Calculated properties

Crystal, Symmetry, Case, experimental value, Functional, Result
orthorhombic NaB3H8, Pmn2_1, (011) slab, -, r2SCAN+rVV10, surface energy 0.19 J/m²
hexagonal Rb2Te, P6_3/mmc, -, -, AFQMC on cohesion (with the RPA's size correction), cohesive energy by AFQMC 2.45 eV per atom; share of the cohesive energy that comes from correlation 37 %
tetragonal CuInSnSe4, I-4, -, -, r2SCAN+rVV10, volume 26.3 Å³ per atom
cubic Sb, I-43m, -, "Sb (amorphous, IV explosive): formation enthalpy = 2.54 kcal/mol (298 K)", r2SCAN+rVV10, formation energy 0.29 eV per atom